Simulation summary

ordered Cd0.8Hg0.2Te [No. 119] by DFT-r2SCAN → CBM effective mass 0.07 m₀